Computed values

* molybdenum phosphide [P6̄m2, hexagonal], cleavage along the (101̄1) plane, WC-type structure: r2SCAN (remark: this method missed its lab check; r2SCAN probably overstates the clean faces' magnetism; leaves out plastic flow and lattice trapping) Griffith fracture toughness K_Ic (min. over crack front orientations) 1.27 MPa m^0.5, Griffith K_Ic for the toughest crack-front direction 1.29 MPa m^0.5
* titanium monosilicide [Pnma, orthorhombic], cleavage along the (001) plane, FeB-type structure, axes b < c < a: r2SCAN (remark: this method missed its lab check; leaves out plastic flow and lattice trapping) Griffith fracture toughness K_Ic (min. over crack front orientations) 1.05 MPa m^0.5, Griffith K_Ic for the toughest crack-front direction 1.07 MPa m^0.5
* silicon carbide [P6₃mc, hexagonal], cleavage along the (0001) plane, wurtzite structure: r2SCAN (remark: this method missed its lab check; may depend on the slab's thickness; leaves out plastic flow and lattice trapping) ideal brittle (Griffith) fracture toughness under mode I loading 1.87 MPa m^0.5
* palladium monosilicide [Pnma, orthorhombic], cleavage along the (101) plane, MnP-type structure, axes b < a < c: r2SCAN (remark: this method missed its lab check; leaves out plastic flow and lattice trapping) Griffith fracture toughness K_Ic (min. over crack front orientations) 0.74 MPa m^0.5, Griffith K_Ic for the toughest crack-front direction 0.80 MPa m^0.5